Simulation summary

Q: What does r2SCAN with a full core hole give for an O atom (neighbours Ga at 1.81 Å (which has 4 O), Ga at 1.86 Å (4 O), In at 2.23 Å (6 O); 2.62 Å from the defect) at an O vacancy (charge +2; the missing O was bonded to 1 In, 1 Ga and 2 Zn; nearest metals Zn at 1.9 Å, Ga at 2.1 Å, Zn at 2.5 Å, In at 3.0 Å and Ga at 3.1 Å) in InGaZnO₄ with an amorphous structure (remark: such values missed their lab check; a learned potential made the glass)?
A: The shift of the onset of the O K-edge absorption (relative to the same atom without the defect) is 0.17 eV and the shift of the centroid of the O K-edge absorption (relative to the same atom without the defect) is 0.14 eV.

Task: estimate the r2SCAN with a full core hole result for an O atom (of a hydroxyl; neighbours Zn at 1.97 Å (which has 4 O), Zn at 2.06 Å (4 O), Zn at 2.46 Å (5 O); H at 1.024 Å; 1.02 Å from the defect) at interstitial H (charge +1; as a hydroxyl; nearest metals Zn at 2.2 Å, Zn at 2.3 Å, In at 2.4 Å, Zn at 2.8 Å and In at 2.9 Å) in amorphous In-Zn oxide (In:Zn = 1:1) (remark: such values missed their lab check; a learned potential made the glass).
Answer: shift of the onset of the O K-edge absorption (relative to the same atom without the defect) 1.26 eV and shift of the centroid of the O K-edge absorption (relative to the same atom without the defect) 1.03 eV